First-principles data

| Compound | Symmetry | Method | Remark | ΔH_mix relative to Nb2NiSi2 (Immm) and Ta2NiSi2 (Immm) [meV per atom] |
|---|---|---|---|---|
| TaNbNiSi2 | Cm | LDA | doubtful: it includes the strain energy of another functional's geometry | -1.042 |